Computed values

optB88-vdW//rev-vdW-DF2 gives Cu(CF3C(O)CC(CF3)O)(hfac) adsorbed on Al/Cu-terminated θ-CuAl2(101) (hfac: hexafluoroacetylacetonate) (remark: the same calculation in rev-vdW-DF2 missed its lab check; the surface itself rearranges) an E_f [Cu(s)/H2O(g)/CH4(g)/HF(g)/H2(g) references] of 16.50 eV.
harmonic transition-state theory on r2SCAN+rVV10//rev-vdW-DF2 gives H elimination from adsorbed Si3H8 to adsorbed SiH3SiHSiH3 on Si-terminated IrSi(011) (lattice axes b < a < c) carrying 5.1 F/nm² (1.57 nm² cell) (remark: the same calculation in rev-vdW-DF2 missed its lab check on clean surfaces' barriers; any barrier to entering the layer is left out; the saddle is mainly another motion than the bond's breaking) a log₁₀ of the reaction probability per gas-surface collision at 300 °C, without blocking by the layer of 0.0.
ωB97X-D3(BJ) gives gaseous Cr(CO)4(CNMe)⁺ (quartet, cation of: tetracarbonyl(methyl isocyanide)chromium) (remark: a ground state's spin is unsure) a Hirshfeld charge on Cr of 0.32 e, a Hirshfeld charge q(CO) of each carbonyl ligand of 0.10 e, a Hirshfeld fragment charge, CNMe of 0.30 e, a Hirshfeld spin population ρ_spin(Cr) of 2.60, a Hirshfeld spin density on each carbonyl ligand of 0.07 and a Hirshfeld spin population on the methyl isocyanide ligand of 0.11.
r2SCAN+rVV10 on rev-vdW-DF2 geometries gives an ordered monolayer of the carboxylic acid C12H22O2 (R-COOH → RCOO* + ½ H2, R = undec-10-enyl) on unmodified tungsten (110) (4.72 molecules per nm², 1 per cell) (remark: not checked against measurements; a carboxylate has bent over, and binds through its carbon too) a ΔE_rxn per molecule (vs uncoated surface + gas, negative if favourable) of -3.20 eV.
HSE06-D3(BJ)//r2SCAN+rVV10 gives the reaction Zr(OiPr)* + 3 F* → Zr vacancy + ZrF3(OiPr)(g) at a top Zr atom (originally bonded to 6 F) on β-ZrF4(100) (1.54 nm² cell) (remark: not checked against measurements) an etch product desorption energy of 3.64 eV.
hybrid DFT (HSE06) predicts that Ta on Zr's site in monoclinic ZrO2 (P21/c) (charge 0, spin 1/2, about C1 symmetry, nucleus: Zr with 7 O at 2.05 to 2.28 Å, 3.44 Å from the atom with the most spin) (remark: not checked against measurements) has an e²qQ/h (⁹¹Zr) of -23.2 MHz and a η of 0.14.
DFT-PBEsol gives aluminum cluster (n = 4) on a bare TiC(100) substrate (unreacted with the surface) (remark: the same calculation in r2SCAN+rVV10 missed its lab check) a total energy difference, heaped or upright configuration minus flat-lying configuration of 1.60 eV.
TASK on r2SCAN geometries gives SiGe (F-43m) with Be on 6.25% of the Ge sites (1.5×10²¹ cm⁻³) (ordered alloy, periodic array of neutral dopants, at the undoped r2SCAN lattice, no spin-orbit coupling) (remark: the same calculation in HSE06 missed its lab check) a theoretical Δ(E_C − E_V) on doping for the host-like band edges of -0.161 eV.
r2SCAN-D4//ωB97X-D3(BJ) predicts that the reactant complex of the gas-phase ligand exchange TaH3Br2 + SiH4 → TaH4Br + SiH3Br (singlet) (remark: not checked against measurements) has a 298 K enthalpy referenced to the isolated reactants of -28.6 kJ/mol.
optB88-vdW//rev-vdW-DF2 predicts that the surface reaction cyclo[CH(SiI3)CHCHCHCH]* → cyclo[CH(SiI2)CHCHCHCH]* + I* over the Si-terminated (110) plane of Mo5Si3 (remark: not checked against measurements) has a ΔE of reaction with adsorbates at infinite separation of -1.81 eV.
rev-vdW-DF2 on r2SCAN+rVV10 geometries predicts that the reaction Y-O + NH3 → Y-NH2 + H-O of one molecule with one Y-O bond in amorphous Y2Si2O7 (mean over 3 typical bonds) (remark: barely checked against measurements; a learned potential made the glass; probably about 0.2 eV too low, to judge by coupled cluster on molecules; the search is unsure in glasses with a metal; at some sites the attacked bond doesn't fully break) has a transition-state energy relative to the gas-phase molecule and pristine glass of 2.56 eV.
r2SCAN molecular dynamics gives the recoil ejection of HfCl from the surface of amorphous HfO2 with 6.7 OH per nm², then with OH replaced by Cl at 3.3 per nm² (kick along the outward normal to the group HfCl as a whole with ligands that it shared with its neighbours, which has 5 Hf-O, 1 Hf-Cl and 1 Cl-Hf bonds to the surface and whose Hf lies 3.39 Å below the highest atom, 1.19 nm² cell at 0 K, one trajectory after a recoil of 14.33 eV) (remark: may be off, as the trajectory didn't conserve energy well; a learned potential made the glass) a change in potential energy ΔU at t = 178.3 fs of 8.08 eV, a change in potential energy ΔU at t = 232.09 fs of 9.61 eV, a change in potential energy ΔU at t = 352.27 fs of 9.83 eV, a change in potential energy ΔU at t = 460.23 fs of 9.46 eV and a change in potential energy ΔU at t = 549.28 fs of 9.36 eV.
PBEsol ΔSCF on r2SCAN+rVV10 geometries predicts that a Ga atom (bonded to 3 C, and to O of the surface) of intact adsorbed GaEt3 on Al2O3 (amorphous, 7.2 surface F per nm²) (coverage 0.90 per nm²) (remark: its lab check passed, but had no case like this; one small patch, and a learned potential made the glass; the surface is metastable, as it has a lower form; its calibration, in a metal, may not carry over; a bond of the surface opens) has a Ga 2p3/2 binding energy (referenced to the vacuum level of the adsorbate-free surface, calibrated to one measured line) of 1123.67 eV.
PBE0-D3(BJ) on r2SCAN+rVV10 geometries predicts that the reaction Si-Si + HBr → Si-Br + H-Si of one molecule with one Si-Si bond in SiOₓ glass (x = 1.75, simulated as Si40O70) (at one 2.38 Å bond picked as typical, with the attacked Si bonded to 3 O and 1 Si, and the leaving Si to 3 O and 1 Si at angles of 107°, 108° and 118° to the bond) (remark: not checked against measurements; the glass is a bond-switching model) has a pre-reaction complex (PRC) formation energy from the free gas molecule and the empty glass host of 0.10 eV.
transition-state theory on rev-vdW-DF2 predicts that an isolated Na adatom on θ-TaN (0001) whose next N sites are all taken by NH (remark: the same calculation in r2SCAN+rVV10 missed its lab check on barriers; an idealized termination) has a single-path hopping rate in the most favorable direction at 25 °C of 1.1e+08 s⁻¹, a single-path hopping rate in the most favorable direction at 100 °C of 9.8e+08 s⁻¹, a single-path hopping rate in the most favorable direction at 250 °C of 1.2e+10 s⁻¹ and a single-path hopping rate in the most favorable direction at 400 °C of 4.5e+10 s⁻¹.
ωB97M-V/C-PCM//B3LYP-D4 predicts that the silicon nitride wet-etch step in which aqueous HF with H3PO4 breaks the Si-N bond of the model cluster Si(NHSiH3)2(NH2)-NH2 (3 further explicit waters, etchant at 1 mol/L, its parts already together, associative path) (remark: this method missed its lab check; the change with temperature is unreliable; ωB97M-V's Si-N barriers are far below those from measured etch rates) has a log10 of the reaction rate per bond in 1/s from the Eyring equation at 80 °C with the preassociated etchant complex at 1 M of 6.9 and a log10 of the reaction rate per bond in 1/s from the Eyring equation at 160 °C with the preassociated etchant complex at 1 M of 5.9.
rev-vdW-DF2 gives the reaction Al(CH3CH(CH2)CH3)(acac)* → Al(acac)* + CH3CH(CH2)CH3* on Al-terminated Ni2Al3(10-11) (acac: acetylacetonate) (remark: this method puts whole depositions too far uphill) a ΔE of reaction with adsorbates at infinite separation of 0.31 eV.
hybrid DFT (HSE06) gives an O vacancy near the interface of Al2O3 on In-terminated InP(001) (0.7 Å into the amorphous Al2O3 from interface 2, the lower cation-terminated (001) face of InP against Al2O3, at a site bonded to 2 Al + 1 In) (remark: one site in one model; shallow levels aren't counted; a lower structure may be missing) a preferred charge state in the p-type limit (Fermi level at the InP VBM) of 2 e and a lowest-energy charge state with the Fermi level at the InP CBM of 0.00 e.
r2SCAN-D4/SMD//B3LYP-D4 gives the reaction Si(OH)3-SiH2F + HF (Si-Si cleavage, aqueous, Si cluster model) (3 further explicit waters, etchant at 1 mol/L, associative path) (remark: this method missed its lab check) a complexation free energy at 25 °C (reactant complex minus separated reactants) of 14.6 kJ/mol, a ΔG(separated reactants → TS1) for Si-F formation with 2 H transfers at 25 °C of 33.4 kJ/mol, a Gibbs energy change from the separated reactants to the first intermediate (adduct) at 25 °C of 20.8 kJ/mol, a ΔG‡ of TS2 (Si–Si scission, 25 °C) measured from the separated reactants of 74.5 kJ/mol, a relative Gibbs energy ΔG of INT2 (bond cleaved, incoming group bound to the central atom, 25 °C, separated reactants as zero) of 46.7 kJ/mol and a relative free energy of TS3 (3 H transfers, 25 °C, isolated reactants = 0) of 39.1 kJ/mol.
LDA on r2SCAN+rVV10 geometries gives a freestanding (110)-oriented rutile SnO2 (P42/mnm) film 6 cation layers thick (2×1 cell, bare, doped with 1 Ti for Sn per 43 Å² cell, dopants in the second cation layer) (remark: the same calculation in r2SCAN+rVV10 missed its lab check) a segregation energy relative to the slab center (negative = favorable) of -0.074 eV per Ti.
r2SCAN on r2SCAN+rVV10 geometries gives a slab model of the orthorhombic Pca21 ZrO2 (001) surface (free-standing, 6 cation layers) (polar axis c, 1×2 cell, with 2 × (OH⁻ added on the positive face and H⁺ added on the negative face), doped with 1 Hf for Zr per 53 Å² cell, dopants in the outermost cation layer at the polarization's negative face) (remark: not checked against measurements; sensitive to the arrangement of H) a vacuum-level step change ΔΔE_vac (doped minus undoped, positive minus negative side of the polarisation) of -0.01 eV.
r2SCAN on HSE06 geometries gives a chlorine-for-carbon substitution next to a scandium-for-silicon substitution in 4H-SiC (4H polytype, charge +1, spin 1/2, on the quasi-cubic site of C and the quasi-cubic site of Si, about Cs symmetry, nucleus: C with 4 Si at 1.87 to 1.89 Å, 4.37 Å from the atom with the most spin, mean of 2 alike) a spin density integrated over the atom's Voronoi cell of 0.016 electrons.
DD-RSH-CAM predicts that fluorine in an interstitial position in ordered AlSb0.5As0.5 (P-4m2) (an ordered alloy) (remark: not converged with the cell's size; a lower state may be missing; spin-orbit coupling matters here, and is left out; a charge may not be stable; this method missed its lab check) has a (0/+) donor level above the valence band of 0.17 eV, a (0/+) donor level below the conduction band of 1.25 eV, a (-/0) acceptor level above the valence band of 0.41 eV and a (-/0) acceptor level below the conduction band of 1.01 eV.
DFT (r2SCAN) gives an O atom (neighbours Ga at 1.90 Å (which has 4 O), Zn at 1.99 Å (4 O), Zn at 2.00 Å (4 O), Zn at 2.04 Å (3 O); 3.24 Å from the defect) at an O vacancy with one H 2.5 Å away (charge 0; as H on metal; the missing O was bonded to 1 Ga and 2 Zn; the metals nearest to the vacant site are Ga at 1.6 Å, Zn at 1.7 Å, Zn at 2.3 Å, Ga at 3.2 Å and Ga at 3.4 Å) in amorphous Ga-Zn oxide (Ga:Zn = 1:1) (remark: not checked against measurements; a learned potential made the glass; this form is never the stable one in HSE06) an A_iso(¹⁷O) of -28.7 MHz, a principal ¹⁷O HFCC (smallest in magnitude) of -20.5 MHz, a ¹⁷O hyperfine tensor eigenvalue of second-largest magnitude of -20.5 MHz and a ¹⁷O hyperfine principal value (largest in magnitude) of -45.2 MHz.
RPBE on r2SCAN geometries gives platinum interstitial in amorphous Ru50Ti50 (relaxed from the largest voids, mean over sites) (remark: not checked against measurements; a learned potential made the glass) an E_sol at the saddle point of the easiest hop, referenced to bulk Pt of 0.21 eV.
rev-vdW-DF2 gives SiH2Cl adsorbed on a Co/Si-terminated CoSi(100) slab already carrying 1.3 iPr-amd per nm² (1.56 nm² cell, iPr-amd: N,N'-diisopropylacetamidinate) a shortest interfacial Si–Co bond, adsorbate Si to surface Co of 2.24 Å, a shortest bond between an Si atom of the adsorbate and an Si atom of the surface of 2.72 Å, a shortest interfacial H–Co bond, adsorbate H to surface Co of 1.58 Å, a shortest interfacial Cl–Co bond, adsorbate Cl to surface Co of 2.53 Å, a length of the longest Si-H bond within the adsorbed species of 1.75 Å and a Si-Cl bond length of the adsorbed species of 2.30 Å.
r2SCAN ΔSCF on r2SCAN+rVV10 geometries gives a surface Si atom (bonded to 3 N, and to C of the adsorbate; 0.2 Å below the adsorbate-free surface's top heavy atom; Si-N 1.71 to 1.88 Å, Si-adsorbate C 1.83 Å) beside reacted hexafluorobutadiene (split into C2F3 (on N and Si), C2F2 (on N and Si) and F (on Si)) on bare β-Si3N4(0001) (coverage 0.67 per nm²) (remark: its lab check passed, but had no case like this; the surface is metastable, as it has a lower form; other products may be lower) a Si 2p3/2 binding energy (referenced to the vacuum level of the adsorbate-free surface, calibrated to one measured line) of 107.85 eV, a Si 2p3/2 binding energy shift relative to the substrate peak of 1.04 eV, an initial-state contribution to the Si 2p3/2 core-level shift relative to the substrate peak of 1.07 eV and a Si 2p3/2 final-state shift vs. the substrate line of -0.03 eV.
r2SCAN+rVV10 predicts that a capacitor at V = 0 (film: wurtzite Al0.67Sc0.33N (0001), both electrodes: TiN (111) with Ti termination) (8 cation planes thick, ordered alloy with zigzag chains of the rarer cation, rock-salt TiN strained to fit the film, abrupt single-domain model, with Mo in place of the metal of the electrode's first plane at its top interface, polarized away from the top interface, planes counted from the interface that the polarization points away from) (remark: not checked against measurements; the electrode is strained by up to 5.6%; an electrode reconstructed) has a DOS(E_F) of cation plane 1 of 0.044 per eV per cation, a DOS(E_F) of cation plane 2 of 0.0061 per eV per cation, a DOS(E_F) of cation plane 3 of 0.00063 per eV per cation, a DOS(E_F) of cation plane 4 of 0.00011 per eV per cation, a DOS(E_F) of cation plane 5 of 0.00023 per eV per cation and a DOS(E_F) of cation plane 6 of 0.0011 per eV per cation.
hybrid DFT (HSE06) predicts that a magnesium-for-aluminum substitution next to a vacant aluminum site in wurtzite AlN (P63mc) (net spin 2 μB at charge +2 and 1 μB at charge +1, in a metastable form at charge +1) (remark: the same atoms are lower as another defect; one charge is never the lowest (negative U)) has a (+/2+) double donor level above the valence band of 0.83 eV and a (+/2+) double donor level below the conduction band of 4.77 eV.
r2SCAN-D4//ωB97X-D3(BJ) predicts that the gas-phase ion-pair formation e⁻ + TePh2 → TePh⁻ + Ph⁺ + e⁻ (remark: not checked against measurements) has a minimum energy thermochemically required for the reaction at 0 K of 8.65 eV.
HSE06 on r2SCAN geometries gives an In atom (bonded to 6 O; 3.61 Å from the defect) at interstitial H (charge -1; as H on metal; nearest metals Zn at 1.6 Å, Zn at 1.7 Å, In at 3.3 Å, Zn at 3.5 Å and In at 3.6 Å) in a-InZnO (In:Zn = 1:1) (remark: such values missed their lab check, which had only other elements; a learned potential made the glass; usually not the lowest form at this charge) a QCC C_Q for In-115 of -189 MHz.
hybrid DFT (HSE06) gives migration of the gallium interstitial in alpha-quartz GeO2 (P3121) (path: the lowest for long-range travel along one line, charge +3) (remark: a rival form or path lies close; not checked against measurements) a migration volume (positive if pressure raises the barrier) of -0.9 Å3, a ∂E_m/∂ε_biax in the (001) plane, tensile strain positive of -7 meV/%, a min. dE_m/dε over orientations (uniaxial stress ∥ [100], tensile ε > 0) of -12 meV/% and a maximum strain derivative of the migration barrier over orientations, uniaxial stress along [100] (tensile strain positive) of 17 meV/%.